Calculated properties

r2SCAN+rVV10 gives tetragonal (P42/nmc) Hf0.5Zr0.5O2 with Yb on 18.8% of the cation sites and compensating vacancies on 4.69% of the O sites (stress-free, one quasi-random Hf13Zr13Yb6O61 cell) (remark: nearer to cubic than to tetragonal) a Q_Bader(Yb), mean of 2.23 e, a Q_Bader(Hf), mean of 2.73 e, a Q_Bader(Zr), mean of 2.69 e and a Q_Bader(O), mean of -1.37 e.

r2SCAN+rVV10 predicts that monoclinic (P21/c) ZrO2 with Yb on 18.8% of the cation sites and compensating vacancies on 4.69% of the O sites (stress-free, one quasi-random Zr26Yb6O61 cell) (remark: the monoclinic phase is strongly distorted) has a Q_Bader(Yb), mean of 2.21 e, a Q_Bader(Zr), mean of 2.67 e and a Q_Bader(O), mean of -1.36 e.

r2SCAN+rVV10 gives antipolar orthorhombic (Pbca) HfO2 with Yb on 18.8% of the cation sites and compensating vacancies on 4.69% of the O sites (stress-free, one quasi-random Hf26Yb6O61 cell) (remark: the antipolar phase is strongly distorted) a Q_Bader(Yb), mean of 2.22 e, a Q_Bader(Hf), mean of 2.72 e and a Q_Bader(O), mean of -1.38 e.

r2SCAN+rVV10 gives Yb-substituted m-phase HfO2 (P21/c) with an Yb cation fraction of 6.25% and a compensating O-vacancy fraction of 1.56% (stress-free, one quasi-random Hf30Yb2O63 cell) a Q_Bader(Yb), mean of 2.19 e, a Q_Bader(Hf), mean of 2.72 e and a Q_Bader(O), mean of -1.36 e.